Computed values

| Formula | Symmetry | Theory | Result |
|---|---|---|---|
| Ca5Fe3O10 | #123 | r²SCAN | mass density 4.02 g/cm^3; decomposition energy (negative if stable) 35 meV atom⁻¹; E_coh 5.46 eV per atom; Fermi-level density of states 0.06 per eV per atom |
| NH4PCl4 | P-1 | r²SCAN+D4 | mass density 1.77 g/cm^3; decomposition energy (negative if stable) 29 meV atom⁻¹ |